Calculated properties

Task: estimate the r²SCAN result for wurtzite GaP (P6$_3$mc) (shear strain of +2.25% between the [1$\bar{1}$00] and [11$\bar{2}$0] directions).
Answer: hole mass (harmonic mean over directions) 0.289 m_e, energy relative to the unstrained cell 1.883 meV/atom and shear stress 1.331 GPa
Experimentally, unstrained GaP (F-43m) has a hole mass of 0.6 m_e (single value).

Task: estimate the r2SCAN+D3(BJ) result for C2N2O6S2 (C2/c) (at 3 GPa) (remark: doubtful).
Answer: hole mass (harmonic mean over directions) 6.084 m_e

Q: What does GGA-PBEsol give for CdPb$_3$Se$_2$Te$_2$ (R$\bar{3}$m) ((11$\bar{2}$0) in-plane biaxial strain of -1.5%)?
A: The hole mass (harmonic mean over directions) is 0.388 m_e, the energy relative to the unstrained cell is 3.174 meV/atom and the mean in-plane stress, positive in tension is -1.157 GPa.

Q: What does r2SCAN+D3(BJ)-ATM give for C$_8$H$_5$ClN$_4$ (P$\bar{1}$) (under 4.5 GPa pressure)?
A: The hole mass (harmonic mean over directions) is 1.179 m_e.

Task: estimate the AM05 result for alpha-quartz GeO$_2$ (-3% strain applied along the [0001] axis) (remark: doubtful).
Answer: hole mass (harmonic mean over directions) 4.073 m_e

Q: What does DFT-LDA give for BrClSc$_2$Te$_2$ (Cm)?
A: The hole mass (harmonic mean over directions) is 0.706 m_e.

Task: estimate the rVV10 result for C$_{14}$H$_8$S$_2$ (P2$_1$/c) (under 4 GPa pressure).
Answer: hole mass (harmonic mean over directions) 1.567 m_e

Q: What does DFT-LDA give for Cs$_3$CuGe$_4$ (Pmmn) (remark: doubtful)?
A: The hole mass (harmonic mean over directions) is 0.467 m_e.

Q: What does vdW-DF2 give for CuH$_3$K (I4/mmm)?
A: The hole mass (harmonic mean over directions) is 0.447 m_e, the shear modulus (Hill average) is 14.34 GPa, the Young's modulus (Hill average) is 34.65 GPa, the elastic constant C11 is 37.48 GPa and the elastic constant C12 is 6.55 GPa.

Q: What does rVV10 give for C$_6$H$_6$BIO$_2$ (P$\bar{1}$) (under 1.5 GPa pressure)?
A: The hole mass (harmonic mean over directions) is 2.582 m_e.

Q: What does vdW-DF give for Cd$_4$Mg$_2$SSe$_5$ (P1) (cell parameters taken from Mg$_2$Hg$_4$Se$_5$S)?
A: The hole mass (harmonic mean over directions) is 0.341 m_e.

Q: What does GGA-PBEsol give for Sc2GaF9 (P-3m1) (remark: doubtful)?
A: The hole mass (harmonic mean over directions) is 3.133 m_e.

Q: What does r²SCAN give for zircon GdO$_4$V ((100) in-plane biaxial strain of +1.5%) (remark: doubtful)?
A: The hole mass (harmonic mean over directions) is 4.720 m_e.

Task: estimate the r2SCAN+D4 result for C$_3$H$_{12}$GaN (R3m) (under 6 GPa pressure) (remark: doubtful).
Answer: hole mass (harmonic mean over directions) 1.067 m_e

Q: What does GGA-PBEsol give for Pb3CdS2Se2 (R-3m)?
A: The hole mass (harmonic mean over directions) is 0.343 m_e.

Task: estimate the r²SCAN result for La$_2$O$_7$Zr$_2$ pyrochlore ((001) in-plane biaxial strain of +2%).
Answer: hole mass (harmonic mean over directions) 0.829 m_e, energy relative to the unstrained cell 10.58 meV/atom and mean in-plane stress, positive in tension 5.772 GPa